Calculated properties

We ran HSE06 on an O vacancy near the interface of SiO₂ on the (0001) and (000-1) faces of 4H-SiC (0.7 Å into the amorphous SiO2 from interface 2, the C face, (000-1), of 4H-SiC against SiO2, at a site bonded to 1 C + 1 Si) (remark: one site in one model; one charge is only metastable; this method missed its lab check) and found that its (+1/0) charge transition level above the VBM of 4H-SiC is -0.66 eV, its (+1/0) level below EC of 4H-SiC is 3.79 eV, its (+1/0) charge transition level above the a-SiO₂ VBM is 1.66 eV, its (+1/0) charge transition level below the CBM of amorphous SiO₂ is 5.81 eV, its (0/-1) charge transition level above the VBM of 4H-SiC is 3.97 eV and its (0/-1) level below EC of 4H-SiC is -0.84 eV.